| compound | symmetry | functional | result |
|---|---|---|---|
| BaCs₂Te₂O₈ | Cm, monoclinic | HSE06 | calculated minimum vertical gap between the valence and conduction bands 4.84 eV |
| IrFe₂MnO₆ | P1, triclinic | HSE06 | calculated minimum vertical gap between the valence and conduction bands 1.70 eV; density 7.33 g/cm³ |
| Al₄As₂Se₃ | Cc, monoclinic | r²SCAN+rVV10 | calculated minimum vertical gap between the valence and conduction bands 2.03 eV |
| GaS₂ | P2₁, monoclinic | r²SCAN+rVV10 | calculated minimum vertical gap between the valence and conduction bands 1.74 eV |
| Bi₂GeS₅ | P2₁/c, monoclinic | r²SCAN+rVV10 | calculated minimum vertical gap between the valence and conduction bands 2.20 eV |
| ZrScYO₅ | P1, triclinic | r2SCAN | calculated minimum vertical gap between the valence and conduction bands 4.55 eV |
| SnCdLu₆O₁₂ | C2/c, monoclinic | HSE06 | calculated minimum vertical gap between the valence and conduction bands 4.16 eV; calculated Eg^SOC 4.07 eV; density 8.84 g/cm³; energy relative to competing phases 19 meV per atom |
| Ag₂LiF₆ | C2/c, monoclinic | HSEsol | calculated minimum vertical gap between the valence and conduction bands 2.24 eV; density 4.96 g/cm³; energy relative to competing phases 63 meV per atom |
| CuBaO₂ | Cmcm, orthorhombic | r²SCAN+U | calculated minimum vertical gap between the valence and conduction bands 1.81 eV |
| NaIn4Ru3O14 | C2 | HSE06 | calculated minimum vertical gap between the valence and conduction bands 2.04 eV |
| W4Sb2Se11 | P3 | HSE06 | calculated minimum vertical gap between the valence and conduction bands 1.88 eV; calculated Eg^SOC 1.47 eV |
| BePbF₆ | P1̄, triclinic | HSE06 | calculated minimum vertical gap between the valence and conduction bands 4.61 eV |
| CaCl2F8 | P4/mcc | HSE06 | calculated minimum vertical gap between the valence and conduction bands 5.44 eV |
| Ca2(CN2)Cl2 | C2/m | HSE06 | calculated minimum vertical gap between the valence and conduction bands 6.13 eV |
| VAl₂MnSe₅ | P3m1, trigonal | r2SCAN | calculated minimum vertical gap between the valence and conduction bands 1.01 eV |
| Sr2NbMoO6 | P21/c | HSE06 | calculated minimum vertical gap between the valence and conduction bands 1.54 eV |
| AlSc₃N₄ | P4̄3m, cubic | r2SCAN | calculated minimum vertical gap between the valence and conduction bands 2.93 eV |
| GaTe₃Cl₄ | P1, triclinic | HSE06 | calculated minimum vertical gap between the valence and conduction bands 1.71 eV; calculated Eg^SOC 1.69 eV |
| GaAuSiF₆ | P4̄2₁m, tetragonal | r2SCAN | calculated minimum vertical gap between the valence and conduction bands 0.69 eV |
| Al₃MnN₄ | Cm, monoclinic | r2SCAN | calculated minimum vertical gap between the valence and conduction bands 0.79 eV |
| FeYSiO₅ | C2/c, monoclinic | HSE06 | calculated minimum vertical gap between the valence and conduction bands 3.41 eV; calculated Eg^SOC 3.40 eV |
| YMn2ScO6 | P31m | HSE06 | calculated minimum vertical gap between the valence and conduction bands 2.63 eV |
| Sb₂N₂S₃F₁₂ | C2, monoclinic | HSE06 | calculated minimum vertical gap between the valence and conduction bands 3.88 eV |
| Be2SiON2 | Pmc21 | r2SCAN | calculated minimum vertical gap between the valence and conduction bands 6.43 eV |